Simulation summary

DFT (r2SCAN) gives the (10-14) surface of MgTi2(PO4)3 in R-3c (ending in O over TiO) a surface energy of 0.63 J/m2.